Calculated properties

BaLi2SiO4 in I-42m, constrained to the Li2BaGeO4 lattice / DFT-PBEsol / elastic constant C13 45.94 GPa / elastic constant C33 103.8 GPa / elastic constant C44 26.42 GPa / Poisson's ratio (Hill average) 0.308 / longitudinal speed of sound in a polycrystal 5.356 km/s / transverse speed of sound in a polycrystal 2.822 km/s
hexagonal GaInO3 in P6_3/mmc, sheared by +2.25% between the [11-20] and [0001] axes / DFT-HSE06 / calculated smallest direct gap 3.504 eV / energy relative to the unstrained cell 1.839 meV/atom / shear stress 2.279 GPa; vs measured: unstrained GaInO3 (β-Ga2O3 type, C2/m): band gap = 3.3 eV (approximate)
Ca3BaSe4 in I4/mmm / EV93 / hole mass (harmonic mean over directions) 0.511 m_e
Fe2Ba2O5 in P4/mmm, ↑↓↑↓ spin order / DFT-PBEsol / mean distance to the nearest neighbour 2.105 Å
C18H10Cl2N2 in P2_1/c / rVV10 (remark: doubtful) / mean electron mass 3.60 m_e
AlBrI2 in P-1, pressure: 8 GPa / HSE06+D3 / calculated band gap 1.5 eV
W8V3Ti in P-4m2 / DFT-r2SCAN / energy of formation 0.3 eV/atom
C4H12I4N2 in P-1, pressure: 3 GPa / r²SCAN+D3(BJ) (remark: doubtful) / mean electron mass 1.15 m_e
C4H6Cl10Ge4 in P-1, constrained to the C4H6Cl10Si4 lattice / DD-RSH-CAM / calculated band gap 7.2 eV
W3VC2N2 in P3m1 / DFT-r2SCAN / volume 10 Å³/atom
MoKCsOF5 in Imm2 / DFT-HSE06 / lattice constant a 6.375 Å / lattice constant b 6.321 Å / lattice constant c 9.260 Å / density 3.373 g/cm³ / mean distance to the nearest neighbour 2.131 Å / shortest distance from Cs to its first shell of neighbours 3.135 Å
C8H4As2 in P21/c, at 2 GPa / r²SCAN+D3(BJ) / calculated smallest direct gap 1.284 eV